Task: estimate the r2SCAN+U+rVV10 result for monoclinic MnO5Se (No. 15).
Answer: shear modulus 50 GPa and elastic modulus 125 GPa

Q: What does r2SCAN+rVV10 give for the (001) tetragonal Co4Ga5K surface (No. 129)?
A: The electron work function is 2.6 eV.